Calculated properties

Formula  Symmetry  System  Functional  Remark  Result
Ta<sub>2</sub>TiO<sub>6</sub>  C2/m  C2/m-ordered, unlike-pair fraction 33%  DFT (PBEsol)  -  electronic density of states near the Fermi level (within about 0.4 eV) 0.401 states/eV per atom; DOS spin polarization near E<sub>F</sub> 6.81 %; largest local spin magnetic moment μ<sub>spin</sub> 0.260 μB
HfRhPb  Pnma  -  vdW-DF2  -  electronic density of states near the Fermi level (within about 0.4 eV) 0.578 states/eV per atom
Sc4ZrO  C2/c  +3% uniaxial strain along [100]  vdW-DF2  -  electronic density of states near the Fermi level (within about 0.4 eV) 1.234 states/eV per atom
VMnFeMg  P4<sub>2</sub>/mmc  -  r²SCAN-L  doubtful  electronic density of states near the Fermi level (within about 0.4 eV) 0.690 states/eV per atom; DOS spin polarization near E<sub>F</sub> -6.48 %; largest local spin magnetic moment μ<sub>spin</sub> 3.316 μB
PdPtB  P2/m  -  HISS  -  electronic density of states near the Fermi level (within about 0.4 eV) 0.189 states/eV per atom
Y3Cu4Ge4  Immm  +3% uniaxial strain along [001]  HSE06 hybrid DFT  doubtful: the average over energy may be far from the value at the Fermi level itself, and can even change the other way  electronic density of states near the Fermi level (within about 0.4 eV) 0.171 states/eV per atom
CoPt<sub>4</sub>  I4/mmm  spin polarization neglected  DFT (PBEsol)  -  electronic density of states near the Fermi level (within about 0.4 eV) 1.730 states/eV per atom
BaTaO<sub>3</sub>  Pm-3m  -  DFT (PBEsol)  -  electronic density of states near the Fermi level (within about 0.4 eV) 0.235 states/eV per atom
NbGeC<sub>2</sub>  P3m1  -  r2SCAN meta-GGA  -  electronic density of states near the Fermi level (within about 0.4 eV) 0.305 states/eV per atom
Sn2In2Te5  P-3m1  P-3m1 order with 29% unlike pairs  r²SCAN+rVV10  -  electronic density of states near the Fermi level (within about 0.4 eV) 0.277 states/eV per atom
ordered TiTe<sub>1.25</sub>S<sub>0.75</sub>  Cm  -  rev-vdW-DF2  -  electronic density of states near the Fermi level (within about 0.4 eV) 0.468 states/eV per atom
HfNi<sub>6</sub>Ge<sub>6</sub>  P6/mmm  +1.5% biaxial (0001) strain at constant perpendicular cell length  HSE12s+SOC  -  electronic density of states near the Fermi level (within about 0.4 eV) 0.409 states/eV per atom
ScTiHf<sub>2</sub>Pd<sub>12</sub>  I4/mmm  uniaxial strain ∥ [100]: -1.5%  DFT (PBEsol)  -  electronic density of states near the Fermi level (within about 0.4 eV) 0.181 states/eV per atom; elastic strain energy 2.919 meV per atom; σ<sub>uniaxial</sub> (tensile > 0) -4.253 GPa
Mo2Ru7Co3  Pm  +2.25% shear strain between [100] and [010]  HSE06 hybrid DFT  -  electronic density of states near the Fermi level (within about 0.4 eV) 0.556 states/eV per atom; DOS spin polarization near E<sub>F</sub> -3.28 %; largest local spin magnetic moment μ<sub>spin</sub> 2.086 μB
FeTi2S4  F-43m  -1.5% biaxial strain in the (111) plane  DFT (PBEsol)  -  electronic density of states near the Fermi level (within about 0.4 eV) 0.855 states/eV per atom; largest local spin magnetic moment μ<sub>spin</sub> 2.365 μB; elastic strain energy 4.197 meV per atom; average in-plane normal stress (+ tensile, − compressive) -2.338 GPa
Nb<sub>3</sub>W<sub>6</sub>Ta<sub>2</sub>Mo  Immm  at 4.5 GPa  HISS  -  electronic density of states near the Fermi level (within about 0.4 eV) 0.524 states/eV per atom
Zr3Ni4Ge2Si2  Immm  +3% biaxial strain in the (010) plane, other dimensions held  DFT (PBEsol)  -  electronic density of states near the Fermi level (within about 0.4 eV) 0.443 states/eV per atom; elastic strain energy 31.50 meV per atom; average in-plane normal stress (+ tensile, − compressive) 10.82 GPa
WTi2IrO8  Cmm2  at 5 GPa  DFT (PBEsol)  -  electronic density of states near the Fermi level (within about 0.4 eV) 0.192 states/eV per atom
Sc3Ti5P8  R-3m  -  DFT-LDA  -  electronic density of states near the Fermi level (within about 0.4 eV) 0.528 states/eV per atom
TaPtTe5  Cmcm  +1.5% biaxial strain in the (010) plane  DFT-LDA  -  electronic density of states near the Fermi level (within about 0.4 eV) 0.317 states/eV per atom
VSiC2  P3m1  +1% uniaxial strain along [11-20]  HSE06 hybrid DFT  -  electronic density of states near the Fermi level (within about 0.4 eV) 0.219 states/eV per atom
MoPdB<sub>2</sub>  Pnma  -  SG4  -  electronic density of states near the Fermi level (within about 0.4 eV) 0.260 states/eV per atom
BeCu<sub>2</sub>PbSe<sub>4</sub>  Fmm2  -  mBEEF  -  electronic density of states near the Fermi level (within about 0.4 eV) 0.430 states/eV per atom
Fe<sub>3</sub>B (triiron boride)  I-42m  -2.4% biaxial strain parallel to (100)  HSE06 hybrid DFT  -  electronic density of states near the Fermi level (within about 0.4 eV) 0.315 states/eV per atom; DOS spin polarization near E<sub>F</sub> -37.56 %; largest local spin magnetic moment μ<sub>spin</sub> 3.035 μB